chalcopyrite silver aluminum ditelluride by hybrid DFT (HSE06) => computed widest gap near the Fermi level 2.142 eV, computed gap between filled and empty levels 2.142 eV [lab value: band gap 2.2 eV (chalcopyrite)]
trigonal Sr<sub>9</sub>Sn<sub>3</sub>O<sub>2</sub> [P-3m1], Ca atom occupying a Sr lattice site (14-fold site), 3.7% Ca-doped by hybrid DFT (HSE06) => computed widest gap near the Fermi level 0.332 eV, computed gap between filled and empty levels 0.332 eV
tetragonal K<sub>2</sub>OsO<sub>2</sub>Cl<sub>4</sub> [I4/mmm], Te atom occupying a Cl lattice site, substituted fraction x = 1/16 by hybrid DFT (HSE06) => computed widest gap near the Fermi level 1.681 eV, computed gap between filled and empty levels 1.681 eV, net spin moment of the cell 1 μB, largest spin moment on one atom 0.432 μB
Mo<sub>2</sub>S<sub>2</sub>SeTe, As atom occupying a S lattice site (site 2 of 2) in a sheet, 8.33% As-doped by DFT (r2SCAN) => computed widest gap near the Fermi level 1.315 eV, computed gap between filled and empty levels 0.000 eV